Simulation summary

Compound & Symmetry & Case & Method & Remark & Result \\
\hline
HfAu$_2$ & I4/mmm & - & DFT (LDA) & - & density of electronic states g(E) within roughly 0.2 eV on either side of the Fermi level 0.470 states/eV per atom; average electron speed at the Fermi level 3.013 10⁵ m/s \\
HfMnAu$_4$ & P4/mmm & - & MS-B86bl & - & density of electronic states g(E) within roughly 0.2 eV on either side of the Fermi level 0.353 states/eV per atom; spin polarization near the Fermi level 19.77 %; maximum local spin moment 4.130 μB \\
W$_2$AlNi & Pmm2 & - & DFT (PBEsol) & - & density of electronic states g(E) within roughly 0.2 eV on either side of the Fermi level 0.900 states/eV per atom; average electron speed at the Fermi level 2.660 10⁵ m/s; polarization-averaged intraband plasma energy 4.230 eV; ρ$_{0λ}$ averaged over transport directions 9.489 10⁻¹⁶ Ω m² \\
YZrSb & P4/nmm & - & optB88-vdW & - & density of electronic states g(E) within roughly 0.2 eV on either side of the Fermi level 0.930 states/eV per atom \\
FeB-type titanium monosilicide & Pnma & [100], [010] shear strain component = +1.12% & hybrid DFT (HSE06) & - & density of electronic states g(E) within roughly 0.2 eV on either side of the Fermi level 0.179 states/eV per atom; strain energy 0.912 meV atom⁻¹; stress in shear 1.794 GPa \\
TaRh$_2$ & Cmmm & - & rVV10 & - & density of electronic states g(E) within roughly 0.2 eV on either side of the Fermi level 0.502 states/eV per atom \\
NbRhCoZn & I-4m2 & at 20 GPa & DFT (PBEsol) & - & density of electronic states g(E) within roughly 0.2 eV on either side of the Fermi level 0.410 states/eV per atom; average electron speed at the Fermi level 4.942 10⁵ m/s \\
SnPbGe2 & Pmc21 & - & DFT (r2SCAN) & - & density of electronic states g(E) within roughly 0.2 eV on either side of the Fermi level 0.065 states/eV per atom \\
TaAl2 & P6222 & at 10 GPa & MS-PBEl & - & density of electronic states g(E) within roughly 0.2 eV on either side of the Fermi level 0.657 states/eV per atom \\
NiAs-type AlAs & P63/mmc & +2% uniaxial strain along [0001] & hybrid DFT (HSE06) & - & density of electronic states g(E) within roughly 0.2 eV on either side of the Fermi level 0.172 states/eV per atom; average electron speed at the Fermi level 6.636 10⁵ m/s; uniaxial stress (+ tensile, − compressive) 2.735 GPa \\
WNiCu2 & P4mm & - & r2SCAN+rVV10 & - & density of electronic states g(E) within roughly 0.2 eV on either side of the Fermi level 0.590 states/eV per atom; average electron speed at the Fermi level 4.383 10⁵ m/s \\
Cu$_3$AsSe$_4$ & I$\bar{4}$2m & uniaxial strain ∥ [001]: -0.8% & OFR2 & - & density of electronic states g(E) within roughly 0.2 eV on either side of the Fermi level 0.324 states/eV per atom; strain energy 0.221 meV atom⁻¹; uniaxial stress (+ tensile, − compressive) -0.310 GPa \\
yttrium monosilicide & Cmcm & lattice fixed to that of LuSi & HISS & - & density of electronic states g(E) within roughly 0.2 eV on either side of the Fermi level 0.375 states/eV per atom; average electron speed at the Fermi level 5.767 10⁵ m/s \\
Lu2AlSi2 & Immm & on the lattice of Hf2AlSi2 & DFT (PBEsol) & - & density of electronic states g(E) within roughly 0.2 eV on either side of the Fermi level 0.424 states/eV per atom; polarization-averaged intraband plasma energy 4.632 eV; ρ$_{0λ}$ averaged over transport directions 13.66 10⁻¹⁶ Ω m² \\
BaCuSi & P6$_3$/mmc & - & DFT (r2SCAN) & - & density of electronic states g(E) within roughly 0.2 eV on either side of the Fermi level 0.647 states/eV per atom; polarization-averaged intraband plasma energy 4.500 eV; ħω_p,ab 5.322 eV; intraband plasma frequency ω$_p$ (E ∥ c) 2.025 eV; ρ$_{0λ}$ averaged over transport directions 14.57 10⁻¹⁶ Ω m²; ρλ perpendicular to the c-axis 11.00 10⁻¹⁶ Ω m² \\
MnP-type nickel monosilicide & Pnma & - & AM05 & - & density of electronic states g(E) within roughly 0.2 eV on either side of the Fermi level 0.251 states/eV per atom \\
Mn$_2$CuMoO$_6$ & R3 & - & r2SCAN-L & - & density of electronic states g(E) within roughly 0.2 eV on either side of the Fermi level 0.342 states/eV per atom; spin polarization near the Fermi level -75.98 %; maximum local spin moment 4.054 μB \\
Ta$_4$RhAu$_3$ & I4/mmm & - & DFT (PBEsol) & - & density of electronic states g(E) within roughly 0.2 eV on either side of the Fermi level 0.603 states/eV per atom \\
ZrCu$_2$Ga & Fm$\bar{3}$m & uniaxial strain ∥ [111]: -0.75% & DFT (PBEsol) & - & density of electronic states g(E) within roughly 0.2 eV on either side of the Fermi level 0.295 states/eV per atom; average electron speed at the Fermi level 7.483 10⁵ m/s; strain energy 0.414 meV atom⁻¹; uniaxial stress (+ tensile, − compressive) -1.290 GPa \\
Fe$_2$AlSi & P4/mmm & (100)-plane biaxial strain: -3.6%, cell clamped out of plane & DFT (PBEsol) & - & density of electronic states g(E) within roughly 0.2 eV on either side of the Fermi level 0.783 states/eV per atom; average electron speed at the Fermi level 3.056 10⁵ m/s; strain energy 50.59 meV atom⁻¹; average in-plane normal stress (+ tensile, − compressive) -22.77 GPa \\
MgGa$_2$Al$_2$ & I4/mmm & - & DFT (r2SCAN) & - & density of electronic states g(E) within roughly 0.2 eV on either side of the Fermi level 0.265 states/eV per atom \\
LaSc2NO2 & P-3m1 & - & DFT (LDA) & - & density of electronic states g(E) within roughly 0.2 eV on either side of the Fermi level 0.232 states/eV per atom \\
Fe$_2$Co$_3$Mn & P4mm & - & BLYP & - & density of electronic states g(E) within roughly 0.2 eV on either side of the Fermi level 1.491 states/eV per atom; spin polarization near the Fermi level -16.80 %; maximum local spin moment 2.536 μB \\
SrCa2Al & P4/mmm & - & r2SCAN+rVV10 & - & density of electronic states g(E) within roughly 0.2 eV on either side of the Fermi level 0.821 states/eV per atom; average electron speed at the Fermi level 4.486 10⁵ m/s \\
HfZrMoCu & F$\bar{4}$3m & - & DFT (LDA) & - & density of electronic states g(E) within roughly 0.2 eV on either side of the Fermi level 0.696 states/eV per atom; average electron speed at the Fermi level 4.332 10⁵ m/s \\
NiAl$_4$ & R$\bar{3}$m & - & hybrid DFT (HSE06) & - & density of electronic states g(E) within roughly 0.2 eV on either side of the Fermi level 0.306 states/eV per atom \\
Ti$_2$AgCu & P4mm & - & MS-PBEl & - & density of electronic states g(E) within roughly 0.2 eV on either side of the Fermi level 0.579 states/eV per atom; average electron speed at the Fermi level 3.710 10⁵ m/s \\
V$_3$Ru$_2$Ir & C2/m & - & hybrid DFT (HSE06) & - & density of electronic states g(E) within roughly 0.2 eV on either side of the Fermi level 0.747 states/eV per atom \\
W$_2$MoC$_2$Si & Amm2 & - & optPBE-vdW & - & density of electronic states g(E) within roughly 0.2 eV on either side of the Fermi level 0.435 states/eV per atom \\
GeSbTe$_3$ & P2$_1$/m & under 0.5 GPa & MVS & doubtful & density of electronic states g(E) within roughly 0.2 eV on either side of the Fermi level 0.471 states/eV per atom \\
AuIn & P2$_1$/m & - & MS0 & - & density of electronic states g(E) within roughly 0.2 eV on either side of the Fermi level 0.273 states/eV per atom; average electron speed at the Fermi level 11.65 10⁵ m/s \\
TiFe$_5$ & F$\bar{4}$3m & under 5 GPa & optB88-vdW & - & density of electronic states g(E) within roughly 0.2 eV on either side of the Fermi level 1.180 states/eV per atom; spin polarization near the Fermi level -29.34 %; maximum local spin moment 2.728 μB \\